{"compound": "O at the Σ5 (210)[001] symmetric tilt grain boundary in fcc Cu", "system": "most stable site, one solute atom per 0.86 nm²", "method": "r2SCAN", "minimum O-Cu distance from the solute [Å]": 1.94, "Bader charge of solute O [e]": -1.11, "V_Voronoi of the O solute [Å³]": 9.6}